Computed values

| compound | system | method | newly formed Zn–N bond distance in the final state [Å] | newly formed C–Ga bond distance in the final state [Å] |
|---|---|---|---|---|
| clean GaN(11-20) | reaction Zn(C2H5)2(g) → ZnC2H5* + C2H5* (dissociative adsorption; ZnC2H5 goes to the N atom and C2H5 to the Ga atom) at two bonded surface atoms (bare Ga and bare N), 1.14 nm² cell | r²SCAN+rVV10 | 1.86 | 1.97 |